Simulation summary

transition-state theory on PBEsol with r²SCAN+rVV10's prefactor run on single Cu adatom at an Ni-substituted B-type step of Cu(111), with every second edge atom replaced by Ni (remark: the same calculation in r2SCAN+rVV10 missed its lab check on barriers; the added element's arrangement is assumed; only a scale, as the barrier is under 3 kT) finished: k_terrace per path for hopping (T = 25 °C) = 1.1e+11 s⁻¹, k_terrace per path for hopping (T = 100 °C) = 1.9e+11 s⁻¹, k_terrace per path for hopping (T = 250 °C) = 3.7e+11 s⁻¹, k_terrace per path for hopping (T = 400 °C) = 5.4e+11 s⁻¹